* amorphous SiC:H dielectric whose H atomic fraction is 42% (represented by Si40C44H60), reaction Si-C + H2S → Si-SH + H-C of one molecule with one Si-C bond, at one 1.9 Å bond chosen for a low-lying TS, where the attacked Si has 4 C neighbors and the leaving C has 4 Si, at 84°, 104° and 136° to the bond: r2SCAN on r2SCAN+rVV10 geometries (remark: not checked against measurements; the glass is a bond-switching model) initial-state energy (molecule next to the bond) referenced to the free gas and the bare glass 0.42 eV
* amorphous Al2SiO5, reaction Al-O + HCl → Al-Cl + H-O of one molecule with one Al-O bond, at one 1.81 Å bond picked as typical, with the attacked Al bonded to 4 O, and the leaving O to 1 Si and 2 Al at angles of 112° and 122° to the bond: r2SCAN on r2SCAN+rVV10 geometries (remark: not checked against measurements; a learned potential made the glass; other bonds change too; the search is unsure in glasses with a metal) initial-state energy (molecule next to the bond) referenced to the free gas and the bare glass 0.18 eV
* porous organosilicate glass (SiCOH) with a CH3:Si ratio of 2:3 (Si27C18O45H54 model), reaction Si-O + H2S → Si-SH + H-O of one molecule with one Si-O bond, for cleavage of one 1.61 Å bond selected for a low transition-state energy, where the attacked Si has 4 O neighbors and the departing O has 2 Si neighbors, with an Si–O–Si angle of 146°: r2SCAN+rVV10 (remark: not checked against measurements; the glass is a bond-switching model) initial-state energy (molecule next to the bond) referenced to the free gas and the bare glass -0.38 eV
* phosphosilicate glass with one P to eight Si (modelled as Si32P4O74), reaction P-O + HBr → P-Br + H-O of one molecule with one P-O bond, at one 1.55 Å bond picked as typical, with the attacked P bonded to 4 O, and the leaving O to 1 P and 1 Si at an angle of 152° to the bond: rev-vdW-DF2 on r2SCAN+rVV10 geometries (remark: not checked against measurements; the glass is a bond-switching model) initial-state energy (molecule next to the bond) referenced to the free gas and the bare glass 0.10 eV
* glassy La2Hf2O7, reaction Hf-O + NH3 → Hf-NH2 + H-O of one molecule with one Hf-O bond, at a 2.02 Å scissile bond chosen as representative, where the attacked hafnium has 6 O ligands and the leaving oxygen binds 2 Hf and 1 La at 104° and 138° to the bond: PBE0-D3(BJ) on r2SCAN+rVV10 geometries (remark: not checked against measurements; a learned potential made the glass; other bonds change too; the search is unsure in glasses with a metal) initial-state energy (molecule next to the bond) referenced to the free gas and the bare glass 0.95 eV
* glassy Al3O3N, reaction Al-N + H2 → Al-H + H-N of one molecule with one Al-N bond, at one bond of length 1.92 Å chosen for a low saddle-point energy, nearest neighbours 1 O and 3 N for the attacked Al and 4 Al for the leaving N (at 101°, 106° and 133° relative to the bond): rev-vdW-DF2 on r2SCAN+rVV10 geometries (remark: not checked against measurements; a learned potential made the glass; the search is unsure in glasses with a metal) initial-state energy (molecule next to the bond) referenced to the free gas and the bare glass 0.73 eV
* sp²-bonded amorphous BN, reaction B-N + HCl → B-Cl + H-N of one molecule with one B-N bond, for cleavage of one 1.44 Å bond selected for a low transition-state energy, where the attacked B has 3 N neighbors and the departing N has 3 B neighbors, with angles of 106° and 112° to the bond at that N: r2SCAN on r2SCAN+rVV10 geometries (remark: not checked against measurements; the glass is a bond-switching model) initial-state energy (molecule next to the bond) referenced to the free gas and the bare glass -0.22 eV
* glassy GeO2, reaction Ge-O + CH3OH → Ge-OCH3 + H-O of one molecule with one Ge-O bond, single typical site: bond length 1.76 Å, Ge under attack with 4 O neighbors, departing O with 2 Ge neighbors and a bond angle of 116°: r2SCAN on r2SCAN+rVV10 geometries (remark: not checked against measurements; a learned potential made the glass) initial-state energy (molecule next to the bond) referenced to the free gas and the bare glass 0.31 eV
* glassy HfSiO4, reaction Hf-O + CH3OH → Hf-OCH3 + H-O of one molecule with one Hf-O bond, at one 1.98 Å bond selected for a low transition-state energy, attacked Hf coordinated by 6 O, leaving O by 1 Si and 1 Hf, Hf–O–Si angle 142°: r2SCAN+rVV10 (remark: not checked against measurements; a learned potential made the glass; other bonds change too; the search is unsure in glasses with a metal) initial-state energy (molecule next to the bond) referenced to the free gas and the bare glass -1.00 eV
* glassy Hf2Si2O5N2, reaction Hf-O + HCl → Hf-Cl + H-O of one molecule with one Hf-O bond, at one 2.02 Å bond picked for a low transition state, with the attacked Hf bonded to 3 O and 2 N, and the leaving O to 1 Si and 1 Hf at an angle of 104° to the bond: r2SCAN on r2SCAN+rVV10 geometries (remark: not checked against measurements; a learned potential made the glass; the search is unsure in glasses with a metal) initial-state energy (molecule next to the bond) referenced to the free gas and the bare glass 0.50 eV
* glassy GeSe, reaction Ge-Ge + NH3 → Ge-NH2 + H-Ge of one molecule with one Ge-Ge bond, at one 2.5 Å bond picked for a low transition state, with the attacked Ge bonded to 4 Ge, and the leaving Ge to 3 Se and 1 Ge at angles of 92°, 93° and 148° to the bond: PBE0-D3(BJ) on r2SCAN+rVV10 geometries (remark: not checked against measurements; a learned potential made the glass) initial-state energy (molecule next to the bond) referenced to the free gas and the bare glass 0.51 eV
* glassy GeSe2, reaction Ge-Se + H2O → Ge-OH + H-Se of one molecule with one Ge-Se bond, for cleavage of one 2.41 Å bond selected for a low transition-state energy, where the attacked Ge has 4 Se neighbors and the departing Se has 2 Ge neighbors, with an Ge–Se–Ge angle of 108°: PBE0-D3(BJ) on r2SCAN+rVV10 geometries (remark: not checked against measurements; a learned potential made the glass) initial-state energy (molecule next to the bond) referenced to the free gas and the bare glass -0.40 eV
* glassy HfAl2O5, reaction Al-O + H2 → Al-H + H-O of one molecule with one Al-O bond, for cleavage of one 1.8 Å bond selected for a low transition-state energy, where the attacked Al has 4 O neighbors and the departing O has 3 Al neighbors, with angles of 120° and 131° to the bond at that O: rev-vdW-DF2 on r2SCAN+rVV10 geometries (remark: not checked against measurements; a learned potential made the glass; other bonds change too; the search is unsure in glasses with a metal; includes a lasting rearrangement of the glass) initial-state energy (molecule next to the bond) referenced to the free gas and the bare glass 0.70 eV
* low-k organosilicate glass (SiCOH) with a 1:3 CH3:Si ratio (Si30C10O55H30 supercell), reaction Si-O + H2S → Si-SH + H-O of one molecule with one Si-O bond, one 1.63 Å bond chosen for a low-energy final state, first coordination shell 3 O + 1 C around the attacked Si and 2 Si around the leaving O, whose bond angle is 151°: r2SCAN on r2SCAN+rVV10 geometries (remark: not checked against measurements; the glass is a bond-switching model) initial-state energy (molecule next to the bond) referenced to the free gas and the bare glass 0.33 eV
* low-density SiO2 glass, reaction Si-O + NH3 → Si-NH2 + H-O of one molecule with one Si-O bond, single typical site: bond length 1.61 Å, Si under attack with 4 O neighbors, departing O with 2 Si neighbors and a bond angle of 146°: r2SCAN on r2SCAN+rVV10 geometries (remark: not checked against measurements; the glass is a bond-switching model; the starting state may be no true minimum) initial-state energy (molecule next to the bond) referenced to the free gas and the bare glass -0.26 eV
* glassy SnO2, reaction Sn-O + CH3OH → Sn-OCH3 + H-O of one molecule with one Sn-O bond, single reaction site chosen for low E_product, 2.09 Å bond, first shell of attacked Sn: 6 O, of leaving O: 3 Sn, θ at O = 106° and 124° relative to the bond: r2SCAN+rVV10 (remark: not checked against measurements; a learned potential made the glass; other bonds change too; the search is unsure in glasses with a metal) initial-state energy (molecule next to the bond) referenced to the free gas and the bare glass 0.44 eV
* glassy TiSi2O6, reaction Ti-O + NH3 → Ti-NH2 + H-O of one molecule with one Ti-O bond, single reaction site chosen for low E_product, 2.18 Å bond, first shell of attacked Ti: 6 O, of leaving O: 3 Ti, θ at O = 92° and 98° relative to the bond: PBE0-D3(BJ) on r2SCAN+rVV10 geometries (remark: not checked against measurements; a learned potential made the glass; other bonds change too; the search is unsure in glasses with a metal) initial-state energy (molecule next to the bond) referenced to the free gas and the bare glass -1.04 eV
* amorphous organosilicate dielectric (SiCOH) containing one -CH3 group per silicon atom (simulated as Si22C22O33H66), reaction Si-O + H2S → Si-SH + H-O of one molecule with one Si-O bond, scissile bond of 1.64 Å chosen to give a low-energy transition structure, attacked Si center bearing 3 O and 1 C, departing O 2-fold coordinated by Si with a bond angle of 127°: PBE0-D3(BJ) on r2SCAN+rVV10 geometries (remark: not checked against measurements; the glass is a bond-switching model) initial-state energy (molecule next to the bond) referenced to the free gas and the bare glass -0.47 eV
* organosilicate glass (SiCOH) with CH2 as a quarter of its bridges (modelled as Si32C16O48H32), reaction Si-C + H2S → Si-SH + H-C of one molecule with one Si-C bond, at one 1.86 Å bond picked as typical, with the attacked Si bonded to 2 O and 2 C, and the leaving C to 2 H and 2 Si at angles of 107°, 110° and 115° to the bond: rev-vdW-DF2 on r2SCAN+rVV10 geometries (remark: not checked against measurements; the glass is a bond-switching model) initial-state energy (molecule next to the bond) referenced to the free gas and the bare glass -0.45 eV
* glassy Si4O5N2, reaction Si-O + HCl → Si-Cl + H-O of one molecule with one Si-O bond, at one 1.64 Å bond selected for low transition-state and product energies, attacked Si coordinated by 3 O and 1 N, leaving O by 2 Si, Si–O–Si angle 94°: r2SCAN on r2SCAN+rVV10 geometries (remark: not checked against measurements; a learned potential made the glass) initial-state energy (molecule next to the bond) referenced to the free gas and the bare glass -0.20 eV
* glassy Nb2O5, reaction Nb-O + H2S → Nb-SH + H-O of one molecule with one Nb-O bond, for cleavage of one 2.01 Å bond selected for a low transition-state energy, where the attacked Nb has 5 O neighbors and the departing O has 2 Nb neighbors, with an Nb–O–Nb angle of 151°: PBE0-D3(BJ) on r2SCAN+rVV10 geometries (remark: not checked against measurements; a learned potential made the glass; other bonds change too; the search is unsure in glasses with a metal) initial-state energy (molecule next to the bond) referenced to the free gas and the bare glass -0.32 eV
* borophosphosilicate glass with three B and two P to 14 Si (modelled as Si28B6P4O75), reaction Si-O + CH3OH → Si-OCH3 + H-O of one molecule with one Si-O bond, at one 1.6 Å bond picked as typical, with the attacked Si bonded to 4 O, and the leaving O to 2 Si at an angle of 138° to the bond: r2SCAN+rVV10 (remark: not checked against measurements; the glass is a bond-switching model) initial-state energy (molecule next to the bond) referenced to the free gas and the bare glass 0.09 eV
* glassy In2O3, reaction In-O + H2 → In-H + H-O of one molecule with one In-O bond, one representative bond of length 2.11 Å between the attacked In (bound to 5 O) and the departing O (bound to 4 In, at 99°, 117° and 126° to the bond): rev-vdW-DF2 on r2SCAN+rVV10 geometries (remark: not checked against measurements; a learned potential made the glass; other bonds change too; the search is unsure in glasses with a metal) initial-state energy (molecule next to the bond) referenced to the free gas and the bare glass 1.37 eV
* amorphous SiO_x (x = 1.5) in a supercell of composition Si44O66, reaction Si-Si + HCl → Si-Cl + H-Si of one molecule with one Si-Si bond, scission of a representative 2.31 Å Si–Si bond, attacked end attached to 1 O and 3 Si, leaving end to 3 O and 1 Si at 105°, 111° and 116° relative to the scissile bond: r2SCAN on r2SCAN+rVV10 geometries (remark: not checked against measurements; the glass is a bond-switching model) initial-state energy (molecule next to the bond) referenced to the free gas and the bare glass -0.05 eV